Simulation summary

CaY2Cu6 [P6/mmm] was studied in LDA, where its electronic density of states near the Fermi level (within about 0.4 eV) equals 0.578 states/eV per atom.